Task: estimate the HSE06@PBE result for a sheet of rhombohedral Hf$_3$Se$_5$Te in #146 (1L nanosheet).
Answer: calculated band gap 1.06 eV

Q: What does AM05 give for the neutral V$_\text{H}$ defect in tetragonal SrHBr in #129 (supercell of 24 atoms) (remark: doubtful: a missing or small moment may come from starting with too little spin, or none)?
A: The M$_{tot}$ per cell is 0.000 μ_B and the highest spin magnetic moment among all atomic sites is 0.000 μ_B.

Task: estimate the WC result for the (11$\bar{2}$0) rhombohedral CuYOS surface in #160 (9.5 Å slab).
Answer: ionization potential (IP) 4.13 eV

Task: estimate the vdW-DF-cx result for orthorhombic AuSn$_2$In$_2$ in #21.
Answer: electronic density of states near the Fermi level (within about 0.4 eV) 0.409 states/eV per atom